{"formula": "InGaZnO4 quenched into the amorphous state at 270 K ps⁻¹", "case": "Zn atom (bonded to 4 O; 2.61 Å from the defect) at interstitial H (charge +1; as a hydroxyl; nearest metals Zn at 2.6 Å, Zn at 2.6 Å, Zn at 2.7 Å, In at 2.9 Å and Ga at 3.1 Å)", "xc": "LAK on r²SCAN geometries", "remark": "such values missed their lab check; a learned potential made the glass", "quadrupole coupling C_Q of ⁶⁷Zn [MHz]": 35.9}
{"formula": "amorphous In-Ga-Zn oxide (In:Ga:Zn = 1:1:2)", "case": "Zn atom (bonded to 5 O at 1.94 to 2.43 Å), defect-free, quenched sample 3", "xc": "DFT-r2SCAN", "remark": "such values missed their lab check; a learned potential made the glass", "quadrupole coupling C_Q of ⁶⁷Zn [MHz]": -26.0, "field-gradient asymmetry η": 0.73}
{"formula": "amorphous GaZnO_x (Ga/Zn = 1/2)", "case": "Zn atom (bonded to 4 O; 2.91 Å from the defect) at an O vacancy holding one H (charge +1; as H on metal; the missing O was bonded to 2 Ga and 2 Zn; nearest metals Ga at 1.7 Å, Zn at 2.5 Å, Zn at 2.7 Å, Zn at 3.4 Å and Ga at 3.6 Å)", "xc": "HSE06 on r²SCAN geometries", "remark": "such values missed their lab check; a learned potential made the glass; includes a lasting rearrangement of the glass", "quadrupole coupling C_Q of ⁶⁷Zn [MHz]": 35.1}
{"formula": "amorphous 2:1:2 indium-gallium-zinc oxide", "case": "Zn atom (bonded to 4 O; 3.92 Å from the defect) at interstitial H (charge +1; as a hydroxyl; nearest metals Ga at 2.4 Å, In at 2.4 Å, In at 2.7 Å, Zn at 2.8 Å and Zn at 3.0 Å)", "xc": "DFT-r2SCAN", "remark": "such values missed their lab check; a learned potential made the glass", "quadrupole coupling C_Q of ⁶⁷Zn [MHz]": 30.5, "field-gradient asymmetry η": 0.20}